Calculated properties

## Y3CuPbS7 (P63)
hybrid DFT (HSE06) results
calculated smallest direct gap: 1.568 eV

## ordered Sn0.5Ge2.5C (Cmm2), at 2 GPa
DFT (r2SCAN) results
remark: without LO-TO splitting
highest zone-center phonon: 560 cm⁻¹

## In2Al5Sb4As3 (R3m)
MACE-MPA-0 (machine-learned potential) results
formation energy: -0.23 eV per atom

## CsGeO6I (P312)
hybrid DFT (HSE06) results
calculated band gap: 4.68 eV